Simulation summary

When a (110) film of PtAu3 (about 8 Å thick ({100} on the underlying cubic axes), with Ag for the outermost Au) is calculated with LDA, the electronic density of states near the Fermi level (within about 0.2 eV) is 0.397 states/eV per atom. When the (1 0 0) LaCu2P2 surface in I4/mmm, #139 (thickness t = 5.8 Å) is calculated with PBEsol, the electronic density of states near the Fermi level (within about 0.2 eV) is 0.472 states/eV per atom. When the (10-10) surface plane of Zr2Si (dizirconium silicide) in P-62m, #189 (thickness t = 19.0 Å) is calculated with r2SCAN+SOC, the electronic density of states near the Fermi level (within about 0.2 eV) is 0.746 states/eV per atom. We ran HSE06 on TiTa in P4/mmm and found that its electronic density of states near the Fermi level (within about 0.2 eV) is 1.407 states/eV per atom. We ran HSE06 on the (1 0 0) La2RhAl4Ge2 surface in I4/mmm, #139 (thickness t = 8.5 Å) and found that its electronic density of states near the Fermi level (within about 0.2 eV) is 0.381 states/eV per atom. We ran r2SCAN+rVV10 on the (1 0 0) NbNi2Al5 surface in I4/mmm, #139 (thickness t = 5.9 Å) and found that its electronic density of states near the Fermi level (within about 0.2 eV) is 0.400 states/eV per atom. When the (1 0 0) CaAuAl surface in P4/nmm, #129 (thickness t = 19.3 Å) is calculated with WC, the electronic density of states near the Fermi level (within about 0.2 eV) is 0.516 states/eV per atom. We ran r2SCAN on the (101) surface of Hf2TaGe2 in P4/mbm (9.8 Å film) and found that its electronic density of states near the Fermi level (within about 0.2 eV) is 0.520 states/eV per atom.